DFT results

orthorhombic VCoAl (Cmcm, orthorhombic), (010) facet by r2SCAN meta-GGA => work function 4.8 eV
orthorhombic AgMgGaSe₃ (C222, orthorhombic) by HSE06 hybrid DFT => computed minimum direct band gap 1.60 eV, density ρ 4.76 g/cm3, energy above the convex hull of competing phases 24 meV/atom
trigonal Nb₂CSe₂ (P3̄m1, trigonal) by vdW-DF-cx => enthalpy of formation -0.9 eV per atom
tetragonal Sc₄HfN₄ (I4/m, tetragonal) by DFT (PBEsol) => enthalpy of formation -1.8 eV per atom
monoclinic Sm₃Mg₇Ga₄ (C2/m, monoclinic), (112) facet by the study of adsorption in HSE06 (starting from r2SCAN's structures) => Ead of Cl using HSE06 -2.523 eV
tetragonal ordered Zr₀.₅Ti₁.₅As (I4mm, tetragonal) by r2SCAN meta-GGA => enthalpy of formation -1.0 eV per atom
Ba3Ga3TaSi2O14 (P321) by the study of doping limits (r2SCAN, against HSE06's band edges) => n-type Fermi-level limit below EC 0.66 eV, p-type doping limit relative to the valence band maximum 1.73 eV
monoclinic Pb₇BeTi₁₂O₃₂ (Cm, monoclinic) by HSE06+D3 => bandgap calculated with spin–orbit coupling (SOC) 2.83 eV, density ρ 6.16 g/cm3, energy above the convex hull of competing phases 66 meV/atom
hexagonal LaZnGa (P6₃/mmc, hexagonal) by r2SCAN meta-GGA => net spin moment 0.0 μB per atom
Er5S7 (C2/m) by r2SCAN meta-GGA => density ρ 6.66 g/cm3, energy above the convex hull of competing phases 6 meV/atom, total density of states (TDOS) at EF 0.11 per eV per atom; vs expt.: density 6.71 g/cm³ (x-ray)
rhombohedral CaHgO₂ (R3̄m, rhombohedral), (011̄2) facet by r2SCAN meta-GGA => surface energy 0.5 J/m^2
orthorhombic Cu₅Ge₂ (Cmcm, orthorhombic), zinc interstitial defect (Znᵢ) by r2SCAN meta-GGA (remark: with one Cu atom pushed out of its site) => voltage for inserting one zinc atom -0.09 V, partial atomic volume of a single added Zn atom 15.8 Å3
trigonal K₃V₃O₈ (P3̄m1, trigonal), (011̄2) facet by r2SCAN+rVV10 => surface energy 0.6 J/m^2
Er2SbSe (Pmmn), (102) surface by r2SCAN meta-GGA => work function 3.1 eV
Ruddlesden–Popper Sr₄Ti₃O₁₀, silicon interstitial defect (Siᵢ) by a hydrogen-like model (on r2SCAN's band mass) (remark: a hydrogen-like estimate) => donor level below the CBM 0.00 eV, deepest defect level measured from the nearest band edge 0.02 eV
Rb2TaNiSe4 (C2/c), (201) surface by r2SCAN+rVV10 => surface energy 0.3 J/m^2